{"formula": "Fe3 Pd8", "sg": "Cmmm, orthorhombic", "case": "(150) face", "xc": "r²SCAN", "surface energy per unit area [J/m2]": 1.91}
{"formula": "Br9 Cs3 Tb2", "sg": "R-3c, rhombohedral", "case": "(10-10) face", "xc": "r²SCAN+rVV10", "surface energy per unit area [J/m2]": 0.23}
{"formula": "Ag3Al", "sg": "Pmmn", "case": "(001) surface", "xc": "r²SCAN", "surface energy per unit area [J/m2]": 0.88}
{"formula": "Ba1 Cd8 Mg15 Se16 Te8", "sg": "P1, triclinic", "case": "(11-1) face", "xc": "r²SCAN", "surface energy per unit area [J/m2]": 0.35}
{"formula": "Hf1 N1 Ta1 V1", "sg": "P4/nmm, tetragonal", "case": "(001) face", "xc": "r²SCAN", "surface energy per unit area [J/m2]": 1.80}
{"formula": "Cu3 La3 Pd2", "sg": "Cmcm, orthorhombic", "case": "(001) face", "xc": "r²SCAN", "surface energy per unit area [J/m2]": 0.96}
{"formula": "N1 Os2 Zr4", "sg": "Fd-3m, cubic", "case": "(210) face", "xc": "r²SCAN", "surface energy per unit area [J/m2]": 2.36}
{"formula": "Li4 Nb3 O12 Ta1", "sg": "R3, rhombohedral", "case": "(10-14) face", "xc": "r²SCAN", "surface energy per unit area [J/m2]": 0.93}
{"formula": "As1 C3 F8 N3", "sg": "C2/c, monoclinic", "case": "(100) face", "xc": "r²SCAN+rVV10", "surface energy per unit area [J/m2]": 0.15}
{"formula": "CaCd2As2", "sg": "P-3m1", "case": "(0001) surface", "xc": "r²SCAN", "surface energy per unit area [J/m2]": 0.51}
{"formula": "Ca3 O12 Sr1 Ti4", "sg": "Pm, monoclinic", "case": "(100) face", "xc": "r²SCAN", "surface energy per unit area [J/m2]": 1.23}
{"formula": "Al2 Co1 Mn1", "sg": "P4/mmm, tetragonal", "case": "(103) face", "xc": "r²SCAN", "surface energy per unit area [J/m2]": 1.99}
{"formula": "Ag1 In1 S4 Zn2", "sg": "I-42m, tetragonal", "case": "(001) face", "xc": "LDA", "surface energy per unit area [J/m2]": 0.74}
{"formula": "Na3 Sb1 Te3", "sg": "P2₁3, cubic", "case": "(211) face", "xc": "r²SCAN+rVV10", "remark": "may be polar", "surface energy per unit area [J/m2]": 0.37}
{"formula": "Ga2 Sc3 Zn1", "sg": "Cmcm, orthorhombic", "case": "(112) face", "xc": "r²SCAN", "surface energy per unit area [J/m2]": 1.37}
{"formula": "K1 O6 Sr1 Ta2", "sg": "P4/mmm, tetragonal", "case": "(201) face", "xc": "r²SCAN+rVV10", "surface energy per unit area [J/m2]": 1.45}
{"formula": "Be7 Cd16 O24 Rh1", "sg": "P1, triclinic", "case": "(101) face", "xc": "r²SCAN", "remark": "may be polar", "surface energy per unit area [J/m2]": 0.97}
{"formula": "CaAl(HAsO4)(AsO4)·2H2O", "sg": "P21", "case": "(001) surface, another cut", "xc": "r²SCAN+rVV10", "surface energy per unit area [J/m2]": 0.84}
{"formula": "Ga1 Ni2", "sg": "P6₃/mmc, hexagonal", "case": "(0001) face, no spin", "xc": "r²SCAN", "remark": "perhaps lowered by a distortion", "surface energy per unit area [J/m2]": 1.76}
{"formula": "Fe1 Ir2 U1", "sg": "P4/mmm, tetragonal", "case": "(112) face", "xc": "r²SCAN", "surface energy per unit area [J/m2]": 2.15}
{"formula": "Ba2 Pt1 Te1", "sg": "Fm-3m, cubic", "case": "(110) face", "xc": "r²SCAN", "surface energy per unit area [J/m2]": 0.39}
{"formula": "Ti2FeSi2", "sg": "C2/m", "case": "(20-1) surface", "xc": "r²SCAN", "surface energy per unit area [J/m2]": 1.68}
{"formula": "Hf2 Si1", "sg": "I4/mcm, tetragonal", "case": "(211) face", "xc": "r²SCAN", "surface energy per unit area [J/m2]": 2.27}
{"formula": "YbAgGe", "sg": "P-62m", "case": "(10-10) surface", "xc": "GGA-PBEsol", "surface energy per unit area [J/m2]": 1.27}